Computed values

Tl2Ge2Cl3Br3 (space group P-4m2), at 1 GPa / PBEsol / volume change -3.037 %
Hf3TaNb2C6 (space group P-3m1), +2.4% biaxial strain in the (11-20) plane, other dimensions held / PET-MAD-S 1.6 (machine-learned potential) / energy relative to the unstrained structure 24.24 meV/atom / mean in-plane normal stress in the tension-positive convention 13.02 GPa
rhombohedral InCu3O2 (space group R-3m) / SevenNet-0 (machine-learned potential) (remark: doubtful: it relaxed to a cell whose proportions differ from the given one's by over 8%) / B_0 76 GPa
monoclinic Sc4O3S3 (space group P2/m), 4 GPa / PBEsol / computed band-gap energy 0.0 eV
Zr3TiO8 (space group P-4m2), at 2 GPa / PBEsol / length of lattice vector a 3.528 Å / c 10.27 Å / crystal density 5.843 g/cm³ / mean distance to the closest neighbouring atom 2.030 Å / shortest bond length from O to its first coordination sphere 1.986 Å / maximum distance from O to its first-shell neighbors 2.049 Å
ZnC2S4 (space group P21/c), -0.5% uniaxial strain along [001] / rev-vdW-DF2 / volume per atom 18 Å³ per atom
tetragonal LuTaS4 (space group P-4m2) / SevenNet-0 (machine-learned potential) / volume per atom 20 Å³ per atom
orthorhombic Cu6AlGe (space group Pmm2), (100)-plane biaxial strain: -1% / PBEsol / length of lattice vector a 4.195 Å / unit-cell edge length b 5.119 Å / c 4.446 Å / crystal density 8.365 g/cm³ / mean distance to the closest neighbouring atom 2.544 Å / shortest bond length from Cu to its first coordination sphere 2.537 Å
tetragonal ordered Sc0.75In0.25N (space group P4/mmm), [100] axis strained by +2%, remaining dimensions unchanged / PBEsol / energy relative to the unstrained structure 5.444 meV/atom / uniaxial normal stress (compression negative) 7.694 GPa
monoclinic ordered Hf0.25Zr0.75S2 (space group C2/m) / LDA / DOS near E_F (about ±0.4 eV) 0.271 states/eV per atom
ilmenite-type zinc metagermanate, 3 GPa / HSE06@PBE / computed minimum vertical band gap 4.624 eV
rhombohedral ordered AlP0.5As0.5 (space group R3m) / MACE-MPA-0+D3(BJ) (machine-learned potential) (remark: without LO-TO splitting) / maximum zone-center phonon frequency (no LO-TO splitting) 412 cm^-1